Computed values

crystal & symmetry & functional & interband ε2 (3 eV) & interband ε2 (5 eV) \\
\hline
In$_{3}$AgPt$_{4}$Sr$_{2}$ & P$\bar{4}$m2 & r2SCAN & 7.6 & 5.4 \\